r²SCAN predicts that NiIn2 in Fm-3m, no. 225 has an energy of formation of -0.2 eV/atom. r2SCAN+rVV10 gives AsSb3Se4Te2 in R3m a volume of 28 Å³/atom.